Computed values

Calculations on BaRu2C2 (space group I4/mmm) with r²SCAN yield a lowest zone-centre optic mode frequency (negative when imaginary) of 67.13 cm^-1. Calculations on Lu2CrAuC (space group P4/mmm) (at 4 GPa) with SevenNet-0 (machine-learned potential) (remark: without LO-TO splitting) yield a highest-frequency Γ mode without LO–TO splitting of 625 cm^-1. Calculations on ScHfIr2 (space group Cmmm) with rev-vdW-DF2 yield a DOS near EF (about ±0.2 eV) of 0.475 states/eV per atom and an average vF of 5.569 10⁵ m/s. Calculations on SnRuGe (space group F-43m) with GGA-PBEsol yield a ΘD (elastic) of 153.4 K.